- Al(N(CH3)2)2(CH3) adsorbed on Al-terminated Al3Ti(110) precovered with 8.6 C per nm², 1.4 nm² cell: optB88-vdW//rev-vdW-DF2 (remark: the same calculation in rev-vdW-DF2 missed its lab check on clean surfaces; the surface itself rearranges; the layer rearranges into a lower form than its reference; the layer has a lower arrangement that the search missed; may include a further rebuilding of the surface) ΔE<sub>ads</sub> (negative for stable adsorption) -4.63 eV, adsorption energy relative to that on the clean surface (positive = destabilized) -1.99 eV
- Ni(EtCp)2 adsorbed on Ni/Si-terminated NiSi(111) precovered with 3.9 I per nm², periodic surface cell of 1.54 square nanometres: rev-vdW-DF2 (remark: this method missed its lab check on clean surfaces) ΔE<sub>ads</sub> (negative for stable adsorption) -1.79 eV, adsorption energy relative to that on the clean surface (positive = destabilized) 0.36 eV
- atomic I adsorbed on Rh(111) precovered with 1.3 hfac per nm², 1.57 nm² cell, hfac: hexafluoroacetylacetonate: r2SCAN+rVV10//rev-vdW-DF2 (remark: the same calculation in rev-vdW-DF2 missed its lab check on clean surfaces; the slab's lower magnetic state isn't used) ΔE<sub>ads</sub> (negative for stable adsorption) -3.69 eV
- AlH(CH3)2 adsorbed on Al-terminated γ-TiAl(110) precovered with 3.7 CH3CH(CH3)O per nm², periodic surface cell of 1.37 square nanometres: r2SCAN+rVV10//rev-vdW-DF2 (remark: the same calculation in rev-vdW-DF2 missed its lab check on clean surfaces; an adsorbed state may be short-lived; the search may have missed a lower arrangement of the layer; the slab's lower magnetic state isn't used) ΔE<sub>ads</sub> (negative for stable adsorption) -1.61 eV
- PH<sub>3</sub> on wurtzite ZnO(0001) fluorinated with 5.6 nm⁻² bridging F, adsorbed as the whole molecule, 0.92 per square nanometre: r2SCAN+rVV10 (remark: not checked against measurements; the slab has an unscreened polarization field; a bond of the surface opens) binding energy to the surface (negative if bound) -0.91 eV
- C2H5SH(ads) on clean Ru(10-10), adsorbed as the whole molecule, 1.09 per square nanometre: r2SCAN+rVV10 (remark: this method missed its lab check; at best metastable, as a reacted form is lower in r2SCAN+rVV10) binding energy to the surface (negative if bound) -2.18 eV
- HNMe2 adsorbed on GaAs(110), with one OH on each top Ga and one H on each top As, adsorbed as the whole molecule, 0.74 per square nanometre: RPBE-D3//r2SCAN+rVV10 (remark: not checked against measurements; the surface is metastable, as it has a lower form; at best metastable, as a reacted form is lower in r2SCAN+rVV10; a bond of the surface opens) binding energy to the surface (negative if bound) -0.90 eV
- O3 adsorbed on fluorinated bixbyite In2O3(111), with 10.1 F per nm², coverage 0.56 per nm², intact: RPBE-D3//r2SCAN+rVV10 (remark: not checked against measurements; one of several forms of this termination) binding energy to the surface (negative if bound) -0.31 eV
- Ru(CO)<sub>4</sub> on Al-terminated RuAl(100) with 5.6 preadsorbed CH<sub>3</sub> per nm², periodic surface cell of 1.07 square nanometres: rev-vdW-DF2 (remark: this method missed its lab check on clean surfaces; the layer rearranges into a higher form than its reference, and a lower one may exist) ΔE<sub>ads</sub> (negative for stable adsorption) -1.77 eV
- Hf(NMe2)4 adsorbed on GaN(0001), with H on three in four of the top Ga atoms, adsorbed as the whole molecule, 0.95 per square nanometre: r2SCAN+rVV10 (remark: not checked against measurements; the slab has an unscreened polarization field; a bond of the surface opens) binding energy to the surface (negative if bound) -2.79 eV
- Zr(NMe2)4 adsorbed on bare α-quartz SiO2(0001), closed by siloxane bridges, adsorbed as the whole molecule, 0.70 per square nanometre: RPBE-D3//r2SCAN+rVV10 (remark: not checked against measurements) binding energy to the surface (negative if bound) -0.67 eV
- CH<sub>3</sub>CH<sub>2</sub>CCH(ads) on CoSi<sub>2</sub>(110) with Co/Si termination: RPBE//rev-vdW-DF2 (remark: the same calculation in rev-vdW-DF2 missed its lab check) ΔE<sub>ads</sub> (negative for stable adsorption) -1.68 eV, E<sub>form</sub> using CH<sub>4</sub> gas and H<sub>2</sub> gas as references 4.07 eV
- CF2 adsorbed on fluorinated bixbyite Y2O3(111), with 9.3 F per nm², coverage 0.52 per nm², intact: ωB97M-V//r2SCAN+rVV10 (remark: not checked against measurements; one of several forms of this termination; at best metastable, as a reacted form is lower in r2SCAN+rVV10) binding energy to the surface (negative if bound) -1.72 eV
- ruthenocene adsorbed on clean InAs(110), adsorbed as the whole molecule, 0.64 per square nanometre: ωB97M-V//r2SCAN+rVV10 (remark: the same calculation in r2SCAN+rVV10 missed its lab check) binding energy to the surface (negative if bound) -0.84 eV
- acetylacetone (enol) adsorbed on bare zinc-blende ZnS(110), adsorbed as the whole molecule, 0.82 per square nanometre: RPBE-D3//r2SCAN+rVV10 (remark: the same calculation in r2SCAN+rVV10 missed its lab check) binding energy to the surface (negative if bound) -0.78 eV
- MgCp2 adsorbed on Si(100)-(2×1), with one F on each dimer atom, adsorbed as the whole molecule, 0.85 per square nanometre: ωB97M-V//r2SCAN+rVV10 (remark: not checked against measurements) binding energy to the surface (negative if bound) -0.43 eV
- SiMe3(NMe2) adsorbed on hydroxylated α-Al2O3(0001), with 5.1 terminal OH and 5.1 bridging OH per nm², adsorbed as the whole molecule, 0.73 per square nanometre: r2SCAN+rVV10 (remark: not checked against measurements; a bond of the surface opens) binding energy to the surface (negative if bound) -0.88 eV
- Ni(iPr-amd)2 adsorbed on Al-terminated NiAl(100), iPr-amd: N,N'-diisopropylacetamidinate: r2SCAN+rVV10//rev-vdW-DF2 (remark: the same calculation in rev-vdW-DF2 missed its lab check; an adsorbed state has a lower form, perhaps behind a barrier; some starts fell apart, so it may be short-lived) ΔE<sub>ads</sub> (negative for stable adsorption) -1.09 eV, formation energy relative to Ni(s), CH<sub>4</sub>(g), NH<sub>3</sub>(g) and H<sub>2</sub>(g) 15.75 eV
- MoO<sub>2</sub>Cl adsorbed on the Si-terminated Mo<sub>3</sub>Si(110) surface pre-covered by 11.8 O nm⁻², periodic surface cell of 1.35 square nanometres: r2SCAN+rVV10//rev-vdW-DF2 (remark: the same calculation in rev-vdW-DF2 missed its lab check on clean surfaces; the surface itself rearranges; the layer rearranges into a higher form than its reference, and a lower one may exist; the layer has a lower arrangement that the search missed) ΔE<sub>ads</sub> (negative for stable adsorption) -4.41 eV
- CH<sub>3</sub>F on aluminum-terminated D0₂₃-structured ZrAl<sub>3</sub>(110): r2SCAN+rVV10//rev-vdW-DF2 (remark: the same calculation in rev-vdW-DF2 missed its lab check) ΔE<sub>ads</sub> (negative for stable adsorption) -0.34 eV, ΔE<sub>form</sub> with CH<sub>4</sub>, HF and H<sub>2</sub> gases as the energy reference 0.86 eV
- SiH3(NMe2) adsorbed on bare Cu(110), adsorbed as the whole molecule, 0.93 per square nanometre: rev-vdW-DF2 (remark: the same calculation in r2SCAN+rVV10 missed its lab check; at best metastable, as a reacted form is lower in r2SCAN+rVV10) binding energy to the surface (negative if bound) -1.16 eV
- NO adsorbed on an amorphous HfO<sub>2</sub> surface carrying 6.7 F per nm², adsorbed as the whole molecule, 0.84 per square nanometre: RPBE-D3//r2SCAN+rVV10 (remark: not checked against measurements; one small patch, and a learned potential made the glass; the surface is metastable, as it has a lower form) binding energy to the surface (negative if bound) -0.35 eV
- SiMe3Cl adsorbed on AlN(0001), with three F for every four top Al atoms, adsorbed as the whole molecule, 1.00 per square nanometre: HSE06-D3//r2SCAN+rVV10 (remark: not checked against measurements; the slab has an unscreened polarization field; at best metastable, as a reacted form is lower in r2SCAN+rVV10; a bond of the surface opens) binding energy to the surface (negative if bound) -2.05 eV
- SiH<sub>3</sub>Cl on Si-terminated tetragonal WSi<sub>2</sub>(112) with 4.8 CH<sub>3</sub> nm⁻² preadsorbed, periodic surface cell of 1.24 square nanometres: RPBE//rev-vdW-DF2 (remark: the same calculation in rev-vdW-DF2 missed its lab check on clean surfaces) ΔE<sub>ads</sub> (negative for stable adsorption) 0.19 eV, adsorption energy relative to that on the clean surface (positive = destabilized) 0.05 eV